First-principles data

When Ni (Fm-3m) is calculated with LDA, the bulk modulus is 251 GPa. As measured, Ni (Fm-3m) has a bulk modulus of 176 GPa (fcc, polycrystal). When BaO$_{6}$SrW$_{2}$ (P4/mmm) is calculated with PET-OMat-S (machine-learned potential), the bulk modulus is 151 GPa.